Computed values

Within PBEsol, monoclinic Sn3Ge3Si5C [Cm, No. 8] is found to have an E_form of 0.3 eV per atom.
A neutral La-site vacancy (V_La) in tetragonal LaNb2Al4 [I4/mmm, No. 139] (28-atom supercell, referenced to the pure elements) was studied in TM (remark: doubtful: it includes the strain energy of another functional's geometry), where its E_f equals 3.6 eV.
The (110) surface of cubic CoCuAl2 [Fm-3m, No. 225] (8.2 Å thick layer) was studied in PBEsol, where its DOS within ~0.2 eV of E_F equals 0.557 states/eV per atom.
A neutral Ag-on-Sn antisite defect (Ag_Sn) (site 2 of 3) in tetragonal La2Ag3CuSn4 [P-4m2, No. 115] (30 atoms per supercell) was studied in HSE06, where its DOS within ~0.4 eV of E_F equals 0.311 states/eV per atom.